{"compound": "potassium copper chloride KCuCl3", "space_group": "Cmcm", "method": "r2SCAN+U", "maximum altermagnetic splitting ΔE_max [eV]": 0.07, "mean altermagnetic band splitting [eV]": 0.011, "stabilization energy of the best altermagnetic state over the best non-altermagnetic state [meV per magnetic atom]": 2.0}
{"compound": "Ca-Ir compound CaIr3", "space_group": "R-3m", "method": "r2SCAN", "net magnetic moment μ [μ_B/atom]": 0.0}